Formula, Symmetry, Case, Functional, Remark, Result
baddeleyite (ZrO2), -, "complex formed by a Sc-on-Zr substitution and a vacant O site, charge 0, spin 1/2, on the O site with 3 Zr at a mean 2.09 Å, about C1 symmetry, nucleus: Zr with 6 O at 2.04 to 2.26 Å, with the most spin", PBEsol on HSE06 geometries, not checked against measurements, CQ(⁹¹Zr) -51.3 MHz
cubic MgO, Fm-3m, "complex formed by a B-on-Mg substitution and a F-on-O substitution, charge +1, spin 1/2, about Cs symmetry, nucleus: O with 1 B at 1.51 Å and 5 Mg at 2.09 to 2.46 Å, 1.51 Å from the atom with the most spin", HSE06, -, ¹⁷O principal hyperfine coupling constant (smallest in magnitude) -42.2 MHz; intermediate-magnitude principal value of the ¹⁷O hyperfine tensor -42.5 MHz; principal component of A(¹⁷O) with the largest absolute value -58.4 MHz; core correction A1c to the ¹⁷O Fermi-contact hyperfine coupling 2.51 MHz
anatase TiO2, I4_1/amd, "N-on-O substitution, net spin moment: 0 μB for charge +1, 1 μB for charge 0, metastable defect configuration for charge +1", HISS, one charge is never the lowest (negative U); a lower electronic state was found; such values missed their lab check, 0 K emission peak width (FWHM) for capture of a CBM electron by the +1 charge state 0.63 eV
H interstitial close to the Si(111)/Si3N4 interface, -, "4.1 Å deep in the Si from interface 2, bonds to 2 Si at charge +1 vs. 1 Si at charge -1", r2SCAN, one site in one model; the same calculation in HSE06 missed its lab check, "Et − Ev (+1/0), Si 0.55 eV"
decomposition of adsorbed AlH(CH3)2 to adsorbed AlH(CH3) and CH3 over Al/Ir-terminated IrAl(110) with 15.6 preadsorbed iridium atoms per square nanometer, -, surface cell area 1.02 nm², r2SCAN+rVV10//rev-vdW-DF2, the same calculation in rev-vdW-DF2 missed its lab check on clean surfaces' barriers; a bond is so stretched that an adsorbate may be little more than its pieces; a pose with a barely broken bond is lower; an adsorbed state may be short-lived; it may split as it lands; further bonds break past the saddle, "ETS − EIS, with the adsorbed reactant as initial state 0.40 eV"
Ge at the coincidence interface of Ru(0001) with β-Si3N4(0001), -, "substituting for Ru 3.1 Å from the interface plane, one solute atom per 1.58 nm², matched at 25:3 surface cells, rotated by 30°, Si3N4 strained by 2.6% and 2.6%", r2SCAN, "not checked against measurements; an idealized interface, with no sites tried inside the Si3N4", "solute segregation energy, referenced to a substitutional site in bulk Ru (negative values favour segregation) -0.07 eV"
CH3CHCH2/Mo5Si3(110) (Si-terminated), -, -, detailed balance with unit sticking on optB88-vdW//rev-vdW-DF2, the same calculation in rev-vdW-DF2 missed its lab check on binding energies, log10(k_des/s⁻¹) at 200 °C 3.6; log10(k_des/s⁻¹) at 300 °C 6.1; log10(k_des/s⁻¹) at 400 °C 7.7
single-layer CuBiP2Se6 with the CuInP2S6 structure, -, "up-polarized, optimized from a polar initial structure", HSE06 on r2SCAN+rVV10 geometries, not checked against measurements; another form is lower than the polar one, computed bandgap energy 2.24 eV